DFT results

With DFT-r2SCAN, we obtain for AuPd in Fd-3m (remark: doubtful: the k-mesh, or the interpolation on it, may be too coarse) a density of states N(E) averaged over approximately EF ± 0.4 eV of 0.749 states/eV per atom. Calculations on Zn2AuPd5Ca8 in Fmm2 (Fmm2 ordering, 17% unlike pairs) with r²SCAN+SOC yield a density of states N(E) averaged over approximately EF ± 0.4 eV of 0.417 states/eV per atom. With mBEEF, we obtain for PtCo3N in P-4m2 (remark: not the ground state) a density of states N(E) averaged over approximately EF ± 0.4 eV of 0.969 states/eV per atom and a largest single-site spin moment (m_max) of 1.533 Bohr magnetons. Calculations on RhVTi in P2/c (at a pressure of 5 GPa) with DFT-PBEsol yield a density of states N(E) averaged over approximately EF ± 0.4 eV of 1.007 states/eV per atom. Calculations on Pd3In7 in Im-3m with TM (remark: doubtful) yield a density of states N(E) averaged over approximately EF ± 0.4 eV of 0.292 states/eV per atom. Calculations on GaMoHf4 in P4/mcc with DFT-HSE06 yield a density of states N(E) averaged over approximately EF ± 0.4 eV of 0.708 states/eV per atom. With DFT-PBEsol, we obtain for Ni7Pt5 in Pmmm a density of states N(E) averaged over approximately EF ± 0.4 eV of 1.514 states/eV per atom, a spin polarisation of the electronic states near the Fermi level of -41.76 %, a largest single-site spin moment (m_max) of 0.730 Bohr magnetons and an E − E(P2) of 7.05 meV per atom. With TM, we obtain for In3Ga3PSb5 in Pmm2 (-1.2% biaxial strain in the (001) plane) a density of states N(E) averaged over approximately EF ± 0.4 eV of 0.402 states/eV per atom. With BEEF-vdW, we obtain for Ga3AlPt4Mg2 in C2 a density of states N(E) averaged over approximately EF ± 0.4 eV of 0.359 states/eV per atom. With DFT-r2SCAN, we obtain for InMgPd8Pt2Ge2 in I4/mmm (ε_biax = +3.6% in the (001) plane, all other strains zero) a density of states N(E) averaged over approximately EF ± 0.4 eV of 0.574 states/eV per atom, a total energy per atom referenced to zero strain of 40.10 meV per atom and a mean in-plane stress σ∥ (positive = tensile) of 10.25 GPa. With rSCAN, we obtain for Al3NiY in Pnma (+1.5% [010] uniaxial strain) a density of states N(E) averaged over approximately EF ± 0.4 eV of 0.420 states/eV per atom. Calculations on W13Ta3 in Amm2 (at a pressure of 10 GPa) with DFT-r2SCAN yield a density of states N(E) averaged over approximately EF ± 0.4 eV of 0.360 states/eV per atom. With MS2, we obtain for SnGe in Pmma a density of states N(E) averaged over approximately EF ± 0.4 eV of 0.096 states/eV per atom. Calculations on Cr2NiAu in P4/mmm with vdW-DF yield a density of states N(E) averaged over approximately EF ± 0.4 eV of 1.068 states/eV per atom and a largest single-site spin moment (m_max) of 2.402 Bohr magnetons. Calculations on PbPtBa in P213 with DFT-PBEsol (remark: doubtful: the average over energy may be far from the value at the Fermi level itself, and can even change the other way) yield a density of states N(E) averaged over approximately EF ± 0.4 eV of 0.407 states/eV per atom. Calculations on Ni2FeRhO6 in R3 (R3 ordering, 75% unlike pairs) with vdW-DF2 (remark: doubtful) yield a density of states N(E) averaged over approximately EF ± 0.4 eV of 0.668 states/eV per atom, a spin polarisation of the electronic states near the Fermi level of -16.96 % and a largest single-site spin moment (m_max) of 1.441 Bohr magnetons. With DFT-HSE06, we obtain for Cu3AsTe4 in Pmn21 (+1.5% biaxial strain in the (001) plane) a density of states N(E) averaged over approximately EF ± 0.4 eV of 0.227 states/eV per atom. With MS-B86bl, we obtain for TaTiIr10 in Pmmm (-2% biaxial strain in the (001) plane) a density of states N(E) averaged over approximately EF ± 0.4 eV of 0.733 states/eV per atom. Calculations on Ca2CrP3 in P-1 (-1% biaxial strain in the (001) plane) with DFT-PBEsol yield a density of states N(E) averaged over approximately EF ± 0.4 eV of 0.477 states/eV per atom, a total energy per atom referenced to zero strain of 1.009 meV per atom and a mean in-plane stress σ∥ (positive = tensile) of -0.816 GPa. Calculations on Pt5S3Se6Te in P3m1 ((0001) in-plane biaxial strain of +2.25%) with DFT (LDA) yield a density of states N(E) averaged over approximately EF ± 0.4 eV of 0.295 states/eV per atom. With MN12-SX, we obtain for In3AsSb2 in P-3m1 a density of states N(E) averaged over approximately EF ± 0.4 eV of 0.472 states/eV per atom. Calculations on NiNb2 in Cmmm (Cmmm ordered phase) with optPBE-vdW yield a density of states N(E) averaged over approximately EF ± 0.4 eV of 1.158 states/eV per atom, an ω_max(Γ) of the simulation cell of 251.8 cm-1 and a relative energy E_rel (reference: Fmmm ordering) of 88.85 meV per atom. With HSE12s, we obtain for Rh8IrRuV2 in C2/m (applied [100]–[010] shear of +2.4%) a density of states N(E) averaged over approximately EF ± 0.4 eV of 0.599 states/eV per atom. Calculations on VNb2N3 in Cm (+2.4% [100] uniaxial strain) with TPSS yield a density of states N(E) averaged over approximately EF ± 0.4 eV of 0.284 states/eV per atom. Calculations on HfTi2Si3 in C2/c with DFT-PBEsol yield a density of states N(E) averaged over approximately EF ± 0.4 eV of 0.412 states/eV per atom and a relative energy E_rel (reference: C2 ordering) of -0.423 meV per atom. Calculations on Sn2Nb in Fddd with TM yield a density of states N(E) averaged over approximately EF ± 0.4 eV of 0.529 states/eV per atom. With DFT-r2SCAN, we obtain for Ni5Ge in C2/m (lattice fixed to that of Pd5Ge) a density of states N(E) averaged over approximately EF ± 0.4 eV of 1.002 states/eV per atom, a spin polarisation of the electronic states near the Fermi level of -56.10 % and a largest single-site spin moment (m_max) of 0.801 Bohr magnetons. Calculations on CoAu2In in Pmmm with HSE03 yield a density of states N(E) averaged over approximately EF ± 0.4 eV of 0.287 states/eV per atom and a largest single-site spin moment (m_max) of 1.969 Bohr magnetons. With SOGGA, we obtain for FeMgCl6 in R-3 (ferromagnetically ordered) a density of states N(E) averaged over approximately EF ± 0.4 eV of 0.477 states/eV per atom, a spin polarisation of the electronic states near the Fermi level of -86.29 % and a largest single-site spin moment (m_max) of 1.642 Bohr magnetons. With DFT (LDA), we obtain for Ir7Nb5 in Pmm2 (remark: doubtful: the average over energy may be far from the value at the Fermi level itself, and can even change the other way) a density of states N(E) averaged over approximately EF ± 0.4 eV of 0.828 states/eV per atom. Calculations on HfMn2Ga5 in I4/mmm (spins ferromagnetic) with DFT-PBEsol yield a density of states N(E) averaged over approximately EF ± 0.4 eV of 0.415 states/eV per atom, a spin polarisation of the electronic states near the Fermi level of -13.34 % and a largest single-site spin moment (m_max) of 2.234 Bohr magnetons. With DFT-PBEsol, we obtain for WIrO4 in I41md a density of states N(E) averaged over approximately EF ± 0.4 eV of 0.479 states/eV per atom.